DFT results

We ran PET-OMAD-S (machine-learned potential) on WNbS2Se2 in Cm (remark: doubtful: it includes the strain energy of another functional's geometry) and found that its formation enthalpy is -0.9 eV/atom.